Calculations on aqueous Si-N bond scission in SiF₃-NHSiF₃ (a cluster representing silicon nitride) by HF in the presence of H₃O⁺ (1 M pre-complexed etchant, +3 explicit H2O, associative route) with PBE0-D3(BJ)/SMD//B3LYP-D4 (remark: this method missed its lab check; rough, as its top isn't a saddle; ωB97M-V's Si-N barriers are far below those from measured etch rates) yield an overall free-energy barrier ΔG‡ (25 °C, largest climb from the reactants or any earlier minimum) of 31.8 kJ/mol and a common logarithm of the transition-state theory (TST) rate per bond per second with 1 molar pre-associated etchant at 25 °C of 7.2.
Calculations on a Zn atom (bonded to 5 O; 2.85 Å from the defect) at interstitial H (charge +1; as a hydroxyl; nearest metals Ga at 2.2 Å, Zn at 2.3 Å, Zn at 2.3 Å, Zn at 2.7 Å and Zn at 2.8 Å) in amorphous In-Ga-Zn-O (In:Ga:Zn = 1:3:6) with LAK on r2SCAN geometries (remark: such values missed their lab check; a learned potential made the glass; includes a lasting rearrangement of the glass) yield a ⁶⁷Zn C_Q of 20.7 MHz.
Calculations on the reaction Si(OCH3)3* + CH3OH(g) → Si(OCH3)4* + H* (on O) at a top Si atom (originally bonded to 4 O) on amorphous SiO₂ with 1.4 free OH per nm² (1.45 nm² surface cell) with r2SCAN+rVV10 (remark: not checked against measurements; a state may be metastable; another Si also takes a fifth neighbour, which the equation doesn't show; one patch of a glass that a learned potential made; the site is in a strained three-membered ring; the surface is metastable, as it has a lower form) yield a reaction energy ΔE for taking up the ligand of -0.39 eV.
Calculations on an N dangling bond back-bonded to two Si with H added, near the interface of Si₃N₄ with the polar faces of GaN (amorphous Si₃N₄ on GaN(0001) (Ga face), interface no. 1, 5.3 Å from the interface into the Si₃N₄) with r2SCAN (remark: one site in one model; this method missed its lab check) yield a N–H bond length in charge state 0 of 1.024 Å, a harmonic-approximation N-H stretch wavenumber ν̃ at q = 0 of 3314 1/cm, an anharmonic ν(N-H), q = 0 of 3105 1/cm, a harmonic N–D stretching frequency, charge state 0 of 2421 1/cm and an anharmonic N-D LVM wavenumber, q = 0 of 2311 1/cm.
Calculations on the reaction La-O + CH3OH → La-OCH3 + H-O of one molecule with one La-O bond in LaAlO₃ glass (one 2.37 Å bond taken as a low-product site, its attacked La bound to 6 O and its leaving O bound to 4 La at 96°, 115° and 138° to the bond) with r2SCAN+rVV10 (remark: a learned potential made the glass; other bonds change too; the molecule splits at another bond first; the attacked bond doesn't fully break) yield a ΔE_ZPE for the reaction (starting from the free gas and the empty glass) of 0.12 eV.
With optB88-vdW on rev-vdW-DF2 geometries, we obtain for an ordered monolayer of the carboxylic acid C11H5F17O2 (R-COOH → RCOO* + H*, R = 1H,1H,2H,2H-perfluorodecyl, H* on a surface anion) on clean rutile TiO₂(110) slab (coverage 3.49 molecules nm⁻², 2 per surface cell) (remark: this kind of calculation missed its lab check; sensitive to the slab's thickness; such changes were mostly too negative; protons moved, so the layer isn't quite the equation's product) a ΔΦ (vacuum level shift, no band bending) of 0.22 eV.
Calculations on a Cl atom (bonded to Al, and to Hf of the surface) of intact adsorbed AlCl3 on fluorinated (1̄11) facet of m-HfO₂ (θ_F = 18.3 nm⁻²) (surface concentration Γ = 0.76 nm⁻²) with r2SCAN on r2SCAN+rVV10 geometries (remark: the surface is metastable, as it has a lower form; a bond of the surface opens) yield a ground-state partial charge on Cl from Bader analysis of -0.70 e, a q_Bader(Cl) with the core hole (hole charge included) of 0.03 e and a change in adsorbate Bader electron population from the ground state to the core-hole state (overestimates electron transfer) of 0.18.
With HSE06 on r2SCAN geometries, we obtain for an O atom (neighbours Zn at 1.85 Å (which has 3 O), In at 2.10 Å (4 O), Ga at 2.14 Å (5 O), In at 2.19 Å (6 O); 2.54 Å from the defect) at an O vacancy with one H 2.8 Å away (charge 0; as H on metal; the missing O was bonded to 1 Ga and 3 Zn; the metals nearest to the vacant site are Zn at 1.9 Å, In at 2.2 Å, Zn at 2.6 Å, Zn at 2.7 Å and Zn at 3.1 Å) in amorphous phase of InGaZnO₄ (3 K/ps quench) (remark: a learned potential made the glass; it may ionize in a larger cell; this form is never the stable one in HSE06) a s-like net spin within the atom's PAW radius of 0.006 electrons and a spin-up minus spin-down p occupancy of the atom's PAW sphere of 0.042 electrons.
Calculations on V_C–O_C in diamond (carbon) (N↑ − N↓ equivalent to 2 μB at q = 0 and 3 μB at q = -1) with DD-r2SCAN (remark: the spin is unsure; such values missed their lab check) yield a relaxation energy in charge state 0, from the equilibrium geometry of charge state -1 of 0.95 eV, a Huang–Rhys factor on the q = 0 potential energy surface, starting from the q = -1 structure of 12, an effective phonon energy at charge 0, 0/-1 configuration coordinate of 81 meV, a relaxation energy in charge state -1, from the equilibrium geometry of charge state 0 of 1.50 eV, a Huang–Rhys factor on the q = -1 potential energy surface, starting from the q = 0 structure of 19 and an effective phonon energy at charge -1, 0/-1 configuration coordinate of 79 meV.
Calculations on polar orthorhombic (Pca21) HfO2 with Ba on 6.25% of the cation sites and W on 6.25% of the cation sites (stress-free, one quasi-random Hf28Ba2W2O64 cell, single domain, axis 1 the long one and 3 along the polarization as counted from fluorite) with r2SCAN+rVV10 (remark: not checked against measurements) yield a stiffness coefficient C44 of 85 GPa, a stiffness coefficient C55 of 76 GPa and a stiffness coefficient C66 of 111 GPa.
With RPBE//r2SCAN+rVV10, we obtain for the reaction Al(NH2)2* + F* + NH3(g) → Al(NH2)3* + HF(g) at the added Al atom (originally bonded to 5 F) on α-AlF₃(011̄2) with one extra AlF₃ formula unit (1.92 nm² surface cell) (remark: not checked against measurements) a reaction energy ΔE for taking up the ligand of 0.70 eV.
With r2SCAN+rVV10, we obtain for a gain peak (mostly the umbrella of CH3 bonded to Si and W) in the infrared difference spectrum (after less before, reacting groups only, field normal to the surface, 20 cm-1 line width) of the step SiMe3(NMe2) → SiMe3* + NMe2* on pristine W(110) slab (cell area 1.1 nm²) (remark: such values missed their lab check in r2SCAN+rVV10; the product may have lower forms) a harmonic frequency of 1340 1/cm.
Calculations on the reaction Si(OH)₃-OGa(OH)₂(H₂O) + HF (aqueous Si–O cleavage, Ga silicate cluster model) (explicit solvation by 3 further H2O, 1 mol dm⁻³ etchant, by an associative mechanism) with ωB97M-V/C-PCM//B3LYP-D4 (remark: this method missed its lab check; the metal has fewer neighbors than in many solids, so may react far more easily than its film; the metal may hold too few waters; forms with a further bridge, which can be much lower, were left out) yield an overall free-energy barrier ΔG‡ (25 °C, largest climb from the reactants or any earlier minimum) of 59.0 kJ/mol and a log10 of the Eyring rate constant per bond (s⁻¹) at 25 °C and 1 M etchant of 2.5.
With r2SCAN, we obtain for interstitial Ir in amorphous Ta₂O₅ (charge state +2, ground-state site in each structural model, averaged over models) (remark: a learned potential made the glass) a net Bader charge of Ir of 1.05 e and a total magnetic moment of 1 μ_B.
With r2SCAN+rVV10, we obtain for the (112̄0) face of 4H-SiC, initially bare, after uptake of 22.4 F per square nanometre (1.07 nm² surface cell) (remark: a rebuilt layer, which a real surface needn't reach; from a provisional projection) an average ICOHP of the intact Si–C back bonds before surface modification (lifted surface Si bonded to 3 added F) of -9.28 eV and a bond-averaged ICOHP after modification between a lifted surface Si bound to 3 added F and the C neighbours to which it is still back-bonded of -7.22 eV.
With rev-vdW-DF2, we obtain for a 6-atom Mg cluster on clean beta-phase Si₃N₄(0001) (no chemical reaction with the support) (remark: the same calculation in r2SCAN+rVV10 missed its lab check; an atom lies within the surface; the surface is metastable, as it has a lower form; the flat form isn't level) a heaped or upright minus flat-lying energy difference of 0.86 eV.